{"compound": "HfNiRh2", "space_group": "P4/mmm", "method": "r²SCAN", "intraband plasma frequency [eV]": 4.86, "root-mean-square Fermi velocity [×10⁵ m/s]": 4.15, "bulk resistivity × electron mean free path [×10⁻¹⁶ Ω m²]": 9.65, "minimum plasma energy ħω_p [eV]": 4.63, "maximum Drude plasma frequency [eV]": 4.98, "product of bulk resistivity and mean free path (ρ_0λ) along the optimal axis [×10⁻¹⁶ Ω m²]": 8.94}
{"compound": "orthorhombic Ba6Au5P", "space_group": "Immm, #71", "method": "r²SCAN", "intraband plasma frequency [eV]": 2.69, "root-mean-square Fermi velocity [×10⁵ m/s]": 3.57, "bulk resistivity × electron mean free path [×10⁻¹⁶ Ω m²]": 26.6, "minimum plasma energy ħω_p [eV]": 2.53, "maximum Drude plasma frequency [eV]": 2.98, "product of bulk resistivity and mean free path (ρ_0λ) along the optimal axis [×10⁻¹⁶ Ω m²]": 21.8}
{"compound": "hexagonal Y3Sc2Ge3", "space_group": "P63/mcm, #193", "method": "r²SCAN", "intraband plasma frequency [eV]": 1.77, "root-mean-square Fermi velocity [×10⁵ m/s]": 2.43, "bulk resistivity × electron mean free path [×10⁻¹⁶ Ω m²]": 41.8, "minimum plasma energy ħω_p [eV]": 1.72, "maximum Drude plasma frequency [eV]": 1.88, "product of bulk resistivity and mean free path (ρ_0λ) along the optimal axis [×10⁻¹⁶ Ω m²]": 33.1}
{"compound": "orthorhombic Pt3Cu3Zn2", "space_group": "Pmmm, #47", "method": "r²SCAN", "intraband plasma frequency [eV]": 6.07, "root-mean-square Fermi velocity [×10⁵ m/s]": 8.44, "bulk resistivity × electron mean free path [×10⁻¹⁶ Ω m²]": 11.7, "minimum plasma energy ħω_p [eV]": 5.50, "maximum Drude plasma frequency [eV]": 6.34, "product of bulk resistivity and mean free path (ρ_0λ) along the optimal axis [×10⁻¹⁶ Ω m²]": 10.8}
{"compound": "NbMo3B4", "space_group": "Amm2", "method": "r²SCAN", "intraband plasma frequency [eV]": 5.06, "root-mean-square Fermi velocity [×10⁵ m/s]": 5.19, "bulk resistivity × electron mean free path [×10⁻¹⁶ Ω m²]": 11.0, "minimum plasma energy ħω_p [eV]": 5.03, "maximum Drude plasma frequency [eV]": 5.08, "product of bulk resistivity and mean free path (ρ_0λ) along the optimal axis [×10⁻¹⁶ Ω m²]": 10.5}
{"compound": "cubic NiCuGaAl", "space_group": "F-43m, #216", "method": "r²SCAN", "intraband plasma frequency [eV]": 7.47, "root-mean-square Fermi velocity [×10⁵ m/s]": 10.9, "bulk resistivity × electron mean free path [×10⁻¹⁶ Ω m²]": 9.60}
{"compound": "orthorhombic La4CuGe8", "space_group": "Pmm2, #25", "method": "r²SCAN", "intraband plasma frequency [eV]": 3.59, "root-mean-square Fermi velocity [×10⁵ m/s]": 5.61, "bulk resistivity × electron mean free path [×10⁻¹⁶ Ω m²]": 24.0, "minimum plasma energy ħω_p [eV]": 0.78, "maximum Drude plasma frequency [eV]": 4.57, "product of bulk resistivity and mean free path (ρ_0λ) along the optimal axis [×10⁻¹⁶ Ω m²]": 15.0}
{"compound": "orthorhombic Tl2Ag2F7", "space_group": "Cmmm, #65", "method": "r²SCAN", "intraband plasma frequency [eV]": 2.59, "root-mean-square Fermi velocity [×10⁵ m/s]": 6.10, "bulk resistivity × electron mean free path [×10⁻¹⁶ Ω m²]": 45.1, "minimum plasma energy ħω_p [eV]": 1.41, "maximum Drude plasma frequency [eV]": 3.18, "product of bulk resistivity and mean free path (ρ_0λ) along the optimal axis [×10⁻¹⁶ Ω m²]": 30.7}
{"compound": "Zr5Ti5Sn6", "space_group": "Amm2", "method": "r²SCAN", "intraband plasma frequency [eV]": 2.18, "root-mean-square Fermi velocity [×10⁵ m/s]": 2.56, "bulk resistivity × electron mean free path [×10⁻¹⁶ Ω m²]": 27.7, "minimum plasma energy ħω_p [eV]": 1.80, "maximum Drude plasma frequency [eV]": 2.70, "product of bulk resistivity and mean free path (ρ_0λ) along the optimal axis [×10⁻¹⁶ Ω m²]": 19.1}
{"compound": "orthorhombic LaMgTe2", "space_group": "Amm2, #38", "method": "r2SCAN+rVV10", "intraband plasma frequency [eV]": 0.71, "root-mean-square Fermi velocity [×10⁵ m/s]": 2.28, "bulk resistivity × electron mean free path [×10⁻¹⁶ Ω m²]": 244, "minimum plasma energy ħω_p [eV]": 0.27, "maximum Drude plasma frequency [eV]": 0.85, "product of bulk resistivity and mean free path (ρ_0λ) along the optimal axis [×10⁻¹⁶ Ω m²]": 170}
{"compound": "trigonal Ti3CrGa2C2", "space_group": "P3m1, #156", "method": "r²SCAN", "intraband plasma frequency [eV]": 2.36, "root-mean-square Fermi velocity [×10⁵ m/s]": 2.90, "bulk resistivity × electron mean free path [×10⁻¹⁶ Ω m²]": 28.7, "minimum plasma energy ħω_p [eV]": 1.11, "maximum Drude plasma frequency [eV]": 2.78, "product of bulk resistivity and mean free path (ρ_0λ) along the optimal axis [×10⁻¹⁶ Ω m²]": 21.1}
{"compound": "BaCaNi4Si2", "space_group": "P-6m2", "method": "r²SCAN", "intraband plasma frequency [eV]": 4.95, "root-mean-square Fermi velocity [×10⁵ m/s]": 5.39, "bulk resistivity × electron mean free path [×10⁻¹⁶ Ω m²]": 11.8, "minimum plasma energy ħω_p [eV]": 0.76, "maximum Drude plasma frequency [eV]": 6.04, "product of bulk resistivity and mean free path (ρ_0λ) along the optimal axis [×10⁻¹⁶ Ω m²]": 7.98}